Simulation summary

face-centred cubic iridium with a clean, flat (511) surface, primitive surface cell / LAK + Boltzmann transport (remark: the same calculation in r2SCAN missed its lab check) / surface diffuseness 1 − p (0 = fully specular) 0.684 / resistivity increase due to surface scattering times film thickness, per surface, for thick films, averaged over the direction of current flow 5.17 μΩ cm nm / surface-scattering contribution to the resistivity–thickness product per surface, thick-film limit, current along [01-1] 3.77 μΩ cm nm / surface-scattering contribution to the resistivity–thickness product per surface, thick-film limit, current along [2-5-5] 6.56 μΩ cm nm / diffuse scattering fraction 1 - p before relaxation (0 for specular scattering) 0.666 / surface-scattering contribution to the resistivity–thickness product per surface, thick-film limit, for fully diffuse scattering (p = 0) 7.56 μΩ cm nm
hcp Ru(10-11) substrate with a thin melt-and-quench Al2O3 coating, layer of 52 atoms per nm², mean of 2 samples, cut with its top layer 0.34 Å above the next, 105 Å² surface cell / r²SCAN + Boltzmann transport (remark: this method missed its lab check; a learned potential made the layer) / surface diffuseness 1 − p (0 = fully specular) 0.780 / resistivity increase due to surface scattering times film thickness, per surface, for thick films, averaged over the direction of current flow 7.03 μΩ cm nm / surface-scattering contribution to the resistivity–thickness product per surface, thick-film limit, current along [1-210] 7.07 μΩ cm nm / surface-scattering contribution to the resistivity–thickness product per surface, thick-film limit, current along [10-1-2] 6.99 μΩ cm nm
fcc Ir(100) under a thin melt-quenched TaN layer, layer of 44 atoms per nm², mean of 2 samples, 118 Å² surface cell / LAK + Boltzmann transport (remark: the same calculation in r2SCAN missed its lab check; a learned potential made the layer) / surface diffuseness 1 − p (0 = fully specular) 0.746 / one surface's contribution to (ρ − ρ0)d in a thick film 5.60 μΩ cm nm
F/RuAl(110), CsCl-type substrate, one adsorbed F atom per cell, 101 Å² surface cell / r²SCAN + Boltzmann transport (remark: this method missed its lab check on pure metals) / surface diffuseness 1 − p (0 = fully specular) 0.549 / resistivity increase due to surface scattering times film thickness, per surface, for thick films, averaged over the direction of current flow 5.99 μΩ cm nm / surface-scattering contribution to the resistivity–thickness product per surface, thick-film limit, current along [001] 1.99 μΩ cm nm / surface-scattering contribution to the resistivity–thickness product per surface, thick-film limit, current along [1-10] 9.98 μΩ cm nm / diffuse surface scattering cross section per defect 13.9 Å² / increase in ρt over the clean surface, normalized to 1 defect per nm² 1.51 μΩ cm nm
flat, clean (211) facet of CsCl-structured NiAl, primitive surface cell / r²SCAN + Boltzmann transport (remark: this method missed its lab check on pure metals) / surface diffuseness 1 − p (0 = fully specular) 0.816 / resistivity increase due to surface scattering times film thickness, per surface, for thick films, averaged over the direction of current flow 11.73 μΩ cm nm / surface-scattering contribution to the resistivity–thickness product per surface, thick-film limit, current along [01-1] 9.33 μΩ cm nm / surface-scattering contribution to the resistivity–thickness product per surface, thick-film limit, current along [1-1-1] 14.12 μΩ cm nm / diffuse scattering fraction 1 - p before relaxation (0 for specular scattering) 0.822 / surface-scattering contribution to the resistivity–thickness product per surface, thick-film limit, for fully diffuse scattering (p = 0) 14.39 μΩ cm nm
clean, flat (110) facet of CrB-structured LuSi with Si termination, cut with its top layer 0.60 Å above the next (Si) layer, primitive surface cell / PBEsol + Boltzmann transport (remark: the same calculation in r2SCAN missed its lab check on pure metals) / surface diffuseness 1 − p (0 = fully specular) 0.606 / resistivity increase due to surface scattering times film thickness, per surface, for thick films, averaged over the direction of current flow 16.41 μΩ cm nm / surface-scattering contribution to the resistivity–thickness product per surface, thick-film limit, current along [001] 1.58 μΩ cm nm / surface-scattering contribution to the resistivity–thickness product per surface, thick-film limit, current along [1-10] 31.25 μΩ cm nm / diffuse scattering fraction 1 - p before relaxation (0 for specular scattering) 0.609 / surface-scattering contribution to the resistivity–thickness product per surface, thick-film limit, for fully diffuse scattering (p = 0) 27.08 μΩ cm nm
Os2Al3-type Ru2Al3(110) surface with an annealed, randomly deposited O coverage of 16.1 nm⁻², mean of 2 samples, 155 Å² surface cell / r²SCAN + Boltzmann transport (remark: this method missed its lab check on pure metals; a lower electronic state was found but not used) / surface diffuseness 1 − p (0 = fully specular) 0.843 / resistivity increase due to surface scattering times film thickness, per surface, for thick films, averaged over the direction of current flow 42.96 μΩ cm nm / surface-scattering contribution to the resistivity–thickness product per surface, thick-film limit, current along [1-10] 27.66 μΩ cm nm / surface-scattering contribution to the resistivity–thickness product per surface, thick-film limit, current along [001] 58.25 μΩ cm nm
fcc Al(111) under a monolayer of hexagonal BN, 111 Å² surface cell / PBEsol + Boltzmann transport (remark: the same calculation in r2SCAN missed its lab check) / surface diffuseness 1 − p (0 = fully specular) 0.489 / one surface's contribution to (ρ − ρ0)d in a thick film 4.37 μΩ cm nm
hcp Ru(0001) with 7.9 N atoms per nm², deposited at random and annealed, mean of 2 samples, 101 Å² surface cell / LAK + Boltzmann transport (remark: the same calculation in r2SCAN missed its lab check) / surface diffuseness 1 − p (0 = fully specular) 0.784 / one surface's contribution to (ρ − ρ0)d in a thick film 5.62 μΩ cm nm
Pmmn Cu3Al(100) with one adsorbed Cl atom per cell, 92 Å² surface cell, with the a axis shorter than b / LAK + Boltzmann transport (remark: the same calculation in r2SCAN missed its lab check on pure metals) / surface diffuseness 1 − p (0 = fully specular) 0.316 / resistivity increase due to surface scattering times film thickness, per surface, for thick films, averaged over the direction of current flow 5.57 μΩ cm nm / surface-scattering contribution to the resistivity–thickness product per surface, thick-film limit, current along [001] 4.75 μΩ cm nm / surface-scattering contribution to the resistivity–thickness product per surface, thick-film limit, current along [010] 6.40 μΩ cm nm / diffuse surface scattering cross section per defect 19.5 Å² / increase in ρt over the clean surface, normalized to 1 defect per nm² 3.44 μΩ cm nm
fcc Cu(111) surface covered by a thin Ta layer quenched from the melt, layer of 26 atoms per nm², mean of 2 samples, 89 Å² surface cell / r²SCAN + Boltzmann transport (remark: this method missed its lab check; a learned potential made the layer; so thin a layer can crystallize, which makes the result depend on the cell) / surface diffuseness 1 − p (0 = fully specular) 0.856 / one surface's contribution to (ρ − ρ0)d in a thick film 9.99 μΩ cm nm
face-centred cubic rhodium with a clean, flat (331) surface, primitive surface cell / LAK + Boltzmann transport (remark: the same calculation in r2SCAN missed its lab check) / surface diffuseness 1 − p (0 = fully specular) 0.899 / resistivity increase due to surface scattering times film thickness, per surface, for thick films, averaged over the direction of current flow 5.13 μΩ cm nm / surface-scattering contribution to the resistivity–thickness product per surface, thick-film limit, current along [1-10] 3.67 μΩ cm nm / surface-scattering contribution to the resistivity–thickness product per surface, thick-film limit, current along [11-6] 6.58 μΩ cm nm / diffuse scattering fraction 1 - p before relaxation (0 for specular scattering) 0.859 / surface-scattering contribution to the resistivity–thickness product per surface, thick-film limit, for fully diffuse scattering (p = 0) 5.70 μΩ cm nm